Calculations on a Zn atom (bonded to 4 O; 3.71 Å from the defect) at an O vacancy holding two H (charge +2; as one H on metal and a hydroxyl; the missing O was bonded to 3 In and 1 Ga; nearest metals In at 2.1 Å, In at 2.2 Å, Ga at 2.3 Å, In at 2.4 Å and Ga at 3.4 Å) in amorphous InGaZnO₄ with HSE06 on r2SCAN geometries (remark: such values missed their lab check; a learned potential made the glass) yield a quadrupole coupling C_Q of ⁶⁷Zn of 16.8 MHz.